| crystal | space group | case | functional | remark | result |
|---|---|---|---|---|---|
| the reaction Ru(C2H5)Cl(CO)3* → RuCl(CO)3* + C2H5* on Al/Ru-terminated RuAl(110) | - | - | r²SCAN+rVV10//rev-vdW-DF2 | this method puts whole depositions too far uphill; a ligand is bound by another atom than usual; the slab's lower magnetic state isn't used | reaction energy for separately adsorbed reactants and products -0.37 eV |
| rutile SnO₂ | P4₂/mnm | manganese replacing tin, charge state 0, 3 unpaired spins, defect concentration 1e20 cm⁻³ | r²SCAN + T-matrix and Boltzmann transport | this method missed its lab check; leaves out scattering by the defect's spin or reorientation | mode-averaged phonon-defect scattering rate at 1.5 THz with only the interatomic force constants (IFCs) perturbed 0.11 ns⁻¹; mode-averaged phonon-defect scattering rate at 2 THz with only the interatomic force constants (IFCs) perturbed 0.44 ns⁻¹; mode-averaged phonon-defect scattering rate at 3 THz with only the interatomic force constants (IFCs) perturbed 7.3 ns⁻¹; mode-averaged phonon-defect scattering rate at 4 THz with only the interatomic force constants (IFCs) perturbed 31 ns⁻¹; mode-averaged phonon-defect scattering rate at 6 THz with only the interatomic force constants (IFCs) perturbed 31 ns⁻¹; mode-averaged phonon-defect scattering rate at 8 THz with only the interatomic force constants (IFCs) perturbed 69 ns⁻¹ |
| amorphous Ga-Zn mixed oxide with a molar Ga-to-Zn ratio of 2:1 | - | O atom (bonded to 3 Ga; 2.80 Å from the defect) at an O vacancy with one H 3.6 Å away (charge -1; as H on metal; the missing O was bonded to 2 Ga and 1 Zn; the metals nearest to the vacant site are Ga at 1.5 Å, Ga at 1.6 Å, Zn at 2.1 Å, Ga at 3.2 Å and Ga at 3.2 Å) | r2SCAN | such values missed their lab check; a learned potential made the glass; metals trap two of the electrons; includes a lasting rearrangement of the glass | NQCC C_Q for ¹⁷O 5.75 MHz; asymmetry parameter of the nuclear quadrupole interaction 0.69 |
| gaseous BH(NMe2) | - | name: (dimethylamido)hydridoboron | binary-encounter-Bethe (BEB) theory on G0W0 levels//ωB97X-D3(BJ) | this method missed its lab check | maximum total electron-impact ionization cross section 10.7 Å² |
| rutile GeO2 | P42/mnm | Co on Ge's site, charge 0, spin 1/2, about D2h symmetry, nucleus: O with 3 Ge at 1.87 to 1.91 Å, 3.35 Å from the atom with the most spin, mean of 4 alike | DD-PBE0 on HSE06 geometries | - | ¹⁷O hyperfine coupling (Axx + Ayy + Azz)/3 -0.26 MHz; uniaxial hyperfine constant b of the oxygen-17 nucleus (A∥ = a + 2b) -0.42 MHz; nuclear quadrupole coupling constant of ¹⁷O 8.05 MHz; spin density integrated over the atom's Voronoi cell 0.000 electrons |
| amorphous In-Zn mixed oxide with a molar In-to-Zn ratio of 1:5 | - | O atom (bonded to 1 In and 2 Zn; to 2 In and 2 Zn without the defect; 2.34 Å from the defect) at an O vacancy (charge +2; the missing O was bonded to 1 In and 2 Zn; nearest metals In at 2.1 Å, Zn at 2.3 Å, Zn at 2.4 Å, Zn at 3.1 Å and Zn at 3.1 Å) | r2SCAN | such values missed their lab check; a learned potential made the glass | NQCC C_Q for ¹⁷O 4.15 MHz; asymmetry parameter of the nuclear quadrupole interaction 0.18 |
| SiO2 on the polar faces of 4H-SiC (model 3) | - | Si atom (bonded to 4 C at 1.85 to 1.90 Å; 3.6 Å from the defect's centre; 5.8 Å into the 4H-SiC from the interface at the Si face (0001) of 4H-SiC) at interstitial H (charge -1; 7.0 Å into the 4H-SiC from the interface at the C face (000-1) of 4H-SiC) in a stack | r²SCAN ΔSCF on HSE06 geometries | atoms' shifts narrowly missed their lab check; one small model of the interface; the frozen core made Si's shifts 12% too large in test molecules | defect-induced shift in the Si 2p binding energy of the same atom -0.41 eV |
| Ge adatom on free-standing monolayer h-BN | - | - | dielectric-dependent range-separated hybrid r²SCAN | - | stable charge state at midgap Fermi level 0.00 e; highest thermodynamically stable charge state 1 e; q_min (stable charge states) -1 e |
| substitutional As on an Si site at the coincidence interface between Pnma NiSi(010) and Ta-terminated WC-type TaN(0001) | - | area per solute 1.42 nm², supercell with 5:19 surface cells, rotation angle 7.4°, in-plane strains in TaN of 3.5% and -3% | r2SCAN | not checked against measurements; an idealized interface, with no sites tried inside the TaN; the host has moments that may be an artifact; the conductor would break within itself first | EFS^seg, bulk NiSi substitutional site to NiSi fracture surface (negative if bound) -1.43 eV |
| a single Sn adatom at a B step (with a triangular microfacet) of Hf(0001) | - | - | transition-state theory on PBEsol | the same calculation in r2SCAN+rVV10 missed its lab check on barriers; the prefactor is assumed, and may be tenfold off; only a scale, as the barrier is under 3 kT | exchange rate per path for step descent at 400 °C 1.5e+11 s⁻¹ |
| monoclinic ZrO₂ | P2₁/c | vacant Zr lattice site, charge state -4 | HSE06 | a lower structure may have been missed; this charge state may not be the stable one | shortest vacancy–O distance 2.16 Å; d(vacancy–O) for the 2nd nearest O 2.20 Å; distance from the vacancy site to the 3rd–4th closest O atoms 2.36 Å; d(vacancy–O) for the 5th–6th closest O 2.44 Å |
| (110) ScN surface | Fm3̄m | 15.9 Å slab model cleaved across an interlayer gap of 1.59 Å, relaxed with (1×1) periodicity, each face ending in Sc and N atoms | r2SCAN | may be a surface state | binding energy of the highest occupied state relative to the vacuum level 3.39 eV |
| thermal Mo(CO)₆–SiH₃Cl ALD cycle for MoSi₂ on the Mo/Si-terminated (110) face of tetragonal MoSi₂ | - | doses: 10 Pa for 2 s then 100 Pa for 10 s, with 5 s purges | a mean-field microkinetic model on r²SCAN+rVV10//rev-vdW-DF2 (worse than guessing on published processes) | this model missed its lab check; growth from the precursor alone may be false; the model has no sink for the precursor's carbon, so any that stays limits growth; some by-products' volatility is assumed; no growth of MoSi2, with solid SiC favoured; that may be false, as this functional puts deposition too far uphill | net Mo atom uptake per ALD cycle at 100 °C 0.00 atoms/nm²; net Si atom uptake per ALD cycle at 100 °C 0.00 atoms/nm²; net Mo atom uptake per ALD cycle at 200 °C 0.034 atoms/nm²; net Si atom uptake per ALD cycle at 200 °C 0.069 atoms/nm² |
| reaction IrCp(CO)2* → IrCp(CO)* + CO* on Ir(111) precovered with 5.0 O per nm² | - | slab cell with a surface area of 1.61 nm² | RPBE//rev-vdW-DF2 | it binds differently on the clean surface | transition-state destabilisation relative to the clean surface, both energies referenced to the gas (positive = less stable) 1.54 eV |
| one Se atom on free-standing monolayer 1H-WSe2 with two Se vacancies, one in each face and as close as they can be | - | - | rev-vdW-DF2 on r²SCAN+rVV10 geometries | r2SCAN+rVV10 missed the one such barrier measured; bonds of the sheet break open; changing places with one of the sheet's atoms may be far easier; partly strain, at r2SCAN+rVV10's lattice constant | ΔE from the free atom to the saddle point for through-sheet diffusion -2.18 eV; energy relative to an adatom on the pristine sheet, at the transition state for passing through -0.74 eV |
| P42/nmc tetragonal HfO₂, Er on 6.25% of cation sites, compensating O vacancies on 1.56% of O sites | - | epitaxial constraint: polar phase (001), biaxial strain -2%, orientation of lowest energy for this phase, 1 SQS, Hf₃₀Er₂O₆₃ | r2SCAN | the same calculation in r2SCAN+rVV10 missed its lab check | relative energy (polar Pca2_1 film = 0) 40.5 meV per formula unit |
| La-doped HfO2/SiO2 on Si(001) | - | Si atom (bonded to 1 O at 1.64 Å, 1 Cl at 2.04 Å and 2 Si at 2.36 to 2.37 Å; bonded to the added Cl; 0.5 Å into the Si from the Si/SiO2 interface at the channel's lower face) at a Si dangling bond (backed by two Si and one O) with added Cl (charge 0; 0.4 Å into the amorphous SiO2 from the Si/SiO2 interface at the channel's lower face) in a stack | HSE06 | one small model of the interface | ground-state IAO charge of Si 0.86 e |
| gas-phase protonolysis of the Cp ligand of Rh(cod)Cp by PH₃, forming Rh(PH₂)(cod) and CpH | - | cod: 1,5-cyclooctadiene | transition-state theory with Eckart tunneling on PW6B95-D3(BJ)//ωB97X-D3(BJ) | the same calculation in ωB97M-V missed its lab check on rates | log₁₀ of the rate coefficient in cm³ molecule⁻¹ s⁻¹ at 100 °C in the high-pressure limit -30.5; log₁₀ of the rate coefficient in cm³ molecule⁻¹ s⁻¹ at 200 °C in the high-pressure limit -27.0; log₁₀ of the rate coefficient in cm³ molecule⁻¹ s⁻¹ at 300 °C in the high-pressure limit -24.6; log₁₀ of the rate coefficient in cm³ molecule⁻¹ s⁻¹ at 400 °C in the high-pressure limit -23.0 |
| product complex formed when ReF₆ is protonolyzed by CH₃CH(CH₃)OH in the gas phase to Re(CH₃CH(CH₃)O)F₅ and HF | - | spin doublet | ωB97X-D3(BJ) | - | r_Re–F (bond cleaved in the reaction) 3.80 Å; Mayer bond index of the Re-F bond that the reaction cleaves 0.03; r_H–O (bond cleaved in the reaction) 2.85 Å; Mayer bond index of the H-O bond that the reaction cleaves 0.00; separation of the rhenium and oxygen atoms between which the reaction forms a bond 1.75 Å; Re-O Mayer bond order (bond formed by the reaction) 1.49 |
| elementary step MoO(CH₂CHCH₂)* + * → Mo(CH₂CHCH₂)* + O* on Mo(111) | - | - | RPBE//rev-vdW-DF2 | this method puts whole depositions too far uphill | reaction energy for separately adsorbed reactants and products 0.05 eV |
| amorphous indium gallium zinc oxide with an atomic ratio of In:Ga:Zn = 1:2:1 | - | O atom (bonded to 3 Ga; 3.85 Å from the defect) at interstitial H (charge +1; as a hydroxyl; nearest metals Ga at 2.5 Å, Ga at 2.5 Å, Zn at 2.9 Å, In at 3.0 Å and In at 3.9 Å) | LAK on r²SCAN geometries | such values missed their lab check; a learned potential made the glass | NQCC C_Q for ¹⁷O 5.30 MHz |
| In at the Σ5 (310)[001] symmetric tilt grain boundary in fcc Rh | - | one solute atom per 0.91 nm² | r2SCAN | not checked against measurements | FS segregation energy with the solute in its most stable site on either fracture surface, substitutional site in bulk Rh as zero (negative = bound) -1.71 eV |
| a bilayer of WSiGeN4 (N-Ge-N-W-N-Si-N from the bottom) on MoSi2N4 in AbBcBbA BcCaCcB stacking | - | sites lettered from the bottom, anions in capitals, strained to a common lattice | LDA | not checked against measurements | interlayer gap Δz between the interfacial atomic planes 2.907 Å; electrostatic potential of the top vacuum region relative to the bottom one 682.3 mV; ω_shear (rigid layers) 16.8 1/cm; wavenumber of the rigid-layer breathing mode 25.6 1/cm |
| amorphous In-Zn mixed oxide with a molar In-to-Zn ratio of 5:1 | - | O atom (bonded to 4 In; 3.57 Å from the defect) at an O vacancy (charge +2; the missing O was bonded to 3 In; nearest metals In at 2.2 Å, In at 2.4 Å, In at 2.7 Å, Zn at 2.9 Å and In at 3.4 Å) | r2SCAN | not checked against measurements; a learned potential made the glass; without the cell's charged background, about 0.2 eV higher per unit of positive charge; with the core hole its sign may differ | initial-state chemical shift of the O 1s binding energy from its mean in the defect-free film 0.21 eV; initial-state O 1s core-level binding energy shift relative to the same atom in the defect-free structure 0.10 eV |
| clean Ru(0001) surface | - | band of the symmetric Ru-O stretch of O bonded to C and three Ru (mixed with the skeletal bend at Ru bonded to O and 9 Ru; motion of the slab's own bonds; one mode per cell) at the reacting site before the step OMe* + H* → MeOH (earlier: MeOH dissociates at a bond to H), 1.0 nm² per periodic cell | r²SCAN+rVV10 | not checked against measurements | integrated IR absorption intensity per cell, polarised along the surface normal 0.8 km/mol |
| Cl-covered Ta(110) at a coverage of 1.1 Cl atoms/nm², starting from the clean surface | - | reaction 1/2 Cl2(g) → Cl(surface), 0.92 nm² slab cell | r²SCAN+rVV10 | this method missed its lab check | mean differential reaction energy over the range from zero to this coverage -3.73 eV |
| InGaZnO4 | P2/m | Li on Zn's site next to interstitial F, Ga and Zn ordered in rows, charge -1, spin 1/2, about C1 symmetry | r²SCAN on HSE06 geometries | - | total fluorine spin population 0.07 electrons; total gallium spin population -0.01 electrons; total indium spin population 0.00 electrons; total lithium spin population 0.00 electrons; total oxygen spin population 0.92 electrons; total zinc spin population 0.02 electrons |
| clean a-Al₂O₃ surface | - | etch step *AlCl2 + HCl(g) → *AlCl2-Cl + H (on 1 O) (HCl splitting its H-Cl bond; once the site has reacted with 2 HCl), at a site with one Al that starts bonded to O at 1.84, O at 1.87, O at 1.90, Cl at 2.12 and Cl at 2.39 Å, 1.11 nm² cell | transition-state theory on RPBE//r²SCAN+rVV10 | not checked against measurements; a barrierless path may exist; a higher saddle may lie on the way; a lower path may exist; one patch of a glass that a learned potential made | log10 of the forward rate per vacant site (s⁻¹) from the gas at a reactant partial pressure of 1 Torr and 250 °C -0.1; log10 of the forward rate per vacant site (s⁻¹) from the gas at a reactant partial pressure of 1 Torr and 600 °C 0.8; log₁₀ of the surface reaction rate constant k (s⁻¹) from the adsorbed state at 25 °C 2.1; log₁₀ of the surface reaction rate constant k (s⁻¹) from the adsorbed state at 250 °C 6.5; log₁₀ of the surface reaction rate constant k (s⁻¹) from the adsorbed state at 600 °C 8.8 |
| the reaction CF* → C* + F* on Pt(111) | - | - | rev-vdW-DF2 | this method missed its lab check | barrier height from the adsorbed reactant to the transition state 1.81 eV |
| single oxygen vacancy near the interface between (100)-oriented orthorhombic HfO₂ and the amorphous Al₂O₃ beneath it | - | distance to interface 2 = 1.9 Å, in a-Al₂O₃, Al coordination number 3 | TASK | one site in one model; a metastable level in HSE06; not converged with the cell's size; a lower structure may be missing; the same calculation in HSE06 missed its lab check | (+2/+1) charge transition level above the VBM of orthorhombic HfO₂ 3.80 eV |
| amorphous In-Zn mixed oxide with a molar In-to-Zn ratio of 2:1 | - | O atom (bonded to 4 In at 2.12 to 2.34 Å), defect-free quenched configuration #6 | LAK on r²SCAN geometries | such values missed their lab check; a learned potential made the glass | NQCC C_Q for ¹⁷O -1.95 MHz |
| In₂O₃ with an amorphous structure | - | O atom (bonded to 4 In; 3.29 Å from the defect) at an O vacancy holding one H (charge +1; as H on metal; the missing O was bonded to 4 In; nearest metals In at 2.2 Å, In at 2.3 Å, In at 2.3 Å, In at 2.6 Å and In at 3.9 Å) | r2SCAN | such values missed their lab check; a learned potential made the glass | NQCC C_Q for ¹⁷O 2.26 MHz; asymmetry parameter of the nuclear quadrupole interaction 0.69 |